monoclinic TaSn₂VTe₂Se₆ (Pm) was studied in v2-sregTM, where its net magnetic moment μ equals 0.10 μ_B/atom.

Within PBEsol, the (001) surface of VPd2NiGe2 (P-4m2) (13.3 Å film) is found to have a net magnetic moment μ of 0.35 μ_B/atom.

A (112̄0)-cut slab of CuNiLa₂O₆ (approx. thickness 11 Å, N instead of the outermost O) was studied in PBEsol, where its net magnetic moment μ equals 0.17 μ_B/atom.

Within PBEsol, Fe6IrPtAl8 (I4/mmm) is found to have a net magnetic moment μ of 0.19 μ_B/atom.